First-principles data

## Sr2GdMoO6 [P21/c]
r2SCAN+U results
electron band mass: 1.80 m_0

## K3Rh(C2O4)2Cl2·4H2O [C2/m]
r2SCAN meta-GGA results
electron band mass: 8.50 m_0

## Ca3DyBi3 [Cc]
r2SCAN+rVV10 results
electron band mass: 1.30 m_0

## K3Sr2US6 [C2/m]
r2SCAN+rVV10 results
electron band mass: 7.20 m_0

## Rb2Ag2SrBr6 [C2/m]
r2SCAN+rVV10 results
electron band mass: 0.41 m_0

## Mn3Sb(PO4)4 [Pm]
r2SCAN+U results
electron band mass: 1.30 m_0

## Dy2HgO4 [C2/m]
r2SCAN meta-GGA results
electron band mass: 1.20 m_0

## LiBaGdS3 [Cmcm]
r2SCAN meta-GGA results
electron band mass: 0.54 m_0

## CsNaPtH6 [P312]
r2SCAN meta-GGA results
electron band mass: 1.40 m_0

## K3Pm3US8 [R-3m]
r2SCAN+rVV10 results
electron band mass: 12.00 m_0

## NaYMgCl6 [P-31c]
r2SCAN+rVV10 results
electron band mass: 2.80 m_0

## K2Ag2SnTe4 [Fmm2]
r2SCAN+rVV10 results
electron band mass: 0.38 m_0

## LuCuSeS [P3m1]
r2SCAN meta-GGA results
electron band mass: 0.77 m_0

## NdAlGe2O7 [P21/c]
r2SCAN meta-GGA results
electron band mass: 0.42 m_0

## C8H4ClNO2 [Pna21]
r2SCAN+rVV10 results
electron band mass: 2.60 m_0

## BTON (BaTaO2N) [P4/mmm]
r2SCAN meta-GGA results
electron band mass: 0.45 m_0

## Na3Sc3ZrSe8 [R-3m]
r2SCAN meta-GGA results
electron band mass: 0.89 m_0

## AcSeF [P63/mmc]
r2SCAN meta-GGA results
electron band mass: 0.40 m_0

## Ag2UW2O10 [Pnma]
r2SCAN meta-GGA results
electron band mass: 13.00 m_0

## KNi(N2HS2)(CN)2 [P21/c]
r2SCAN+rVV10 results
electron band mass: 1.90 m_0

## Li5AgCl6 [C2/m]
r2SCAN meta-GGA results
electron band mass: 0.61 m_0

## Ra2NiTe3O12 [R-3m]
r2SCAN+U results
electron band mass: 0.39 m_0

## K4LaNp3O12 [Im-3m]
r2SCAN meta-GGA results
electron band mass: 2.70 m_0

## C20H16Cl2O4S2 [P-1]
r2SCAN+rVV10 results
electron band mass: 8.70 m_0

## K2AgZnBr5 [Cmc21]
r2SCAN+rVV10 results
electron band mass: 0.39 m_0

## TlSe-type KInS2
r2SCAN meta-GGA results
electron band mass: 0.33 m_0

## caesium tetrabromocadmate (Cs2CdBr4) [P21/c]
r2SCAN+rVV10 results
electron band mass: 0.45 m_0

## ordered Cd0.5Zn0.5Se [P3m1]
r2SCAN+rVV10 results
electron band mass: 0.12 m_0

## CeSeF [P4/nmm]
r2SCAN meta-GGA results
electron band mass: 0.60 m_0

## Rb2AgBrF3 [Amm2]
r2SCAN meta-GGA results
electron band mass: 12.00 m_0

## SmB6O8[B(OH)3](OH)5 [P-1]
r2SCAN+rVV10 results
electron band mass: 4.90 m_0

## chalcopyrite magnesium silicon nitride
r2SCAN meta-GGA results
electron band mass: 0.43 m_0